{"compound": "rock-salt AgF(001) surface", "system": "12.2 Å slab", "method": "rev-vdW-DF2", "work function [eV]": 5.74}
{"compound": "ScZr2Co(001) surface", "space_group": "Pnma, no. 62", "system": "8.5 Å slab", "method": "HSE06", "work function [eV]": 3.94}
{"compound": "Cs2TaF2Br4(110) surface", "space_group": "C2/m, no. 12", "system": "18.3 Å slab", "method": "r2SCAN", "work function [eV]": 3.47}
{"compound": "Ca2BiAs(110) surface", "space_group": "P4/mmm, no. 123", "system": "10.0 Å slab", "method": "HSEsol", "work function [eV]": 3.90}
{"compound": "MnSnSe4", "system": "neutral Se vacancy (next to 1 Mn and 2 Sn) in a sheet, 36-atom cell", "method": "r2SCAN", "work function [eV]": 5.33}
{"compound": "Y3AgZn2", "space_group": "P4/mmm", "system": "(110) surface, 10.0 Å film", "method": "HISS", "work function [eV]": 3.50}
{"compound": "CaInAs", "space_group": "P4/nmm", "system": "(110) surface, 11.7 Å film", "method": "HSE12", "work function [eV]": 4.35}
{"compound": "Hf2WSi2(100) surface", "space_group": "P4/mbm, no. 127", "system": "6.6 Å slab", "method": "r2SCAN+SOC", "work function [eV]": 4.11}
{"compound": "SrIr2Si2(100) surface", "space_group": "I4/mmm, no. 139", "system": "16.4 Å slab", "method": "TASK", "work function [eV]": 3.84}
{"compound": "Hf2Nb3C2N3(100) surface", "space_group": "C2/m, no. 12", "system": "13.8 Å slab", "method": "MVS", "work function [eV]": 4.68}
{"compound": "MgSc2N(11-20) surface", "space_group": "P63/mmc, no. 194", "system": "6.4 Å slab", "method": "PBEsol", "work function [eV]": 3.12}
{"compound": "Ta3Mo", "space_group": "I4/mmm", "system": "(100) surface, 9.2 Å film", "method": "PBEsol", "work function [eV]": 4.75}